DFT results

amorphous SiOₓ with x = 1.75 (modelled as Si40O70), reaction Si-Si + HBr → Si-Br + H-Si of one molecule with one Si-Si bond, at one 2.3 Å bond picked for a low product, with the attacked Si bonded to 3 O and 1 Si, and the leaving Si to 3 O and 1 Si at angles of 110°, 110° and 111° to the bond, at the transition state; r²SCAN+rVV10 (remark: the glass is a bond-switching model; other bonds change too); Bader charge on Si at the site of attack: 2.96 e; atoms-in-molecules (AIM) net charge of the leaving silicon: 2.65 e; net Bader charge on the reacting molecule's Br: -0.39 e; Bader charge of the transferred hydrogen: -0.36 e
manganese substituted on an Si site at the coincidence interface of tetragonal WSi2(110) with Si-terminated 3C-polytype SiC(111), substituting at the most open Si lattice site, areal density one solute per 0.71 nm², 4:9 cell matching, rotation angle 0.2°, SiC in-plane strains of -1.7% and -2.5%; r²SCAN (remark: not checked against measurements; an idealized interface, with no sites tried inside the SiC); energy of the segregated solute minus that of the solute on a substitutional site in bulk WSi2: -0.93 eV
post-reaction complex for the gas-phase ligand metathesis SiCl3CH3 + Al(CH3)3 → SiCl2(CH3)2 + Al(CH3)2Cl, calculated as a singlet; r²SCAN-D4//ωB97X-D3(BJ) (remark: not checked against measurements); H − H(separated reactants) at 298 K: -130.3 kJ/mol
amorphous HfO2 with a surface OH density of 6.7 nm⁻², Ti atom (in C9H21O3Ti; bonded to 3 O, and to 2 O of the surface) of the adsorbed product of the step O-H* + Ti(OiPr)4 → O-Ti(OiPr)3* + iPrOH, adsorption density 0.84 nm⁻²; PBEsol ΔSCF on r²SCAN+rVV10 geometries (remark: its lab check passed, but had no case like this; one small patch, and a learned potential made the glass; its calibration, in a metal, may not carry over; the product may have lower forms; less sure for a transition metal in a compound); Ti 2p3/2 binding energy (referenced to the vacuum level of the adsorbate-free surface, calibrated to one measured line): 461.37 eV
Ruddlesden-Popper Ca5Ti4O13, stress-free, space group Cmc21, the ideal Ruddlesden-Popper cell's axes a ≤ b; DFT-LDA (remark: not checked against measurements); average bond angle at anions shared by neighboring octahedra: 153.8 °; largest deviation of α, β or γ from 90°: 1.0 °
[Ti(SO4)(H2O)5]+ in water, octahedral, doublet, ligand bound by 1 sulfuryl O; ligand, in any protonation state: sulfate; ωB97M-V/SMD//B3LYP-D4 with no outer waters; net atomic charge of titanium from intrinsic atomic orbitals: 1.46 e; net charge on the SO4 ligand from IAO population analysis: -1.37 e; average IAO charge per water ligand: 0.18 e; most positive IAO partial charge among the hydrogen atoms: 0.452 e; spin population ρs(Ti): 0.99
Fe at the Σ5 (210)[001] symmetric tilt grain boundary in bcc Mo, most stable site, one solute atom per 0.89 nm²; r²SCAN; nearest Mo neighbour distance from the Fe solute: 2.46 angstrom; Bader charge of the iron solute: -0.47 e; local magnetic moment of the Fe solute from Hirshfeld analysis: 1.85 Bohr magnetons; volume of the Voronoi polyhedron around the Fe solute: 13.0 Å3
all-amorphous HfO2-on-In2O3 stack, O atom (bonded to 1 O at 1.44 Å, 2 Hf at 2.25 to 2.37 Å and 1 La at 2.47 Å; bonded to the added La; 2.4 Å into the amorphous HfO2 from the interface) at an O vacancy with 2 La in place of 2 Hf beside it (charge +2; 1.5 Å into the amorphous HfO2 from the interface) in a stack; HSE06 ΔSCF (remark: atoms' shifts narrowly missed their lab check; one small model of the interface; includes a wider rearrangement of the stack; includes this model's interface dipole); O 1s binding energy shift relative to the average inside the defect-free amorphous In2O3: 2.79 eV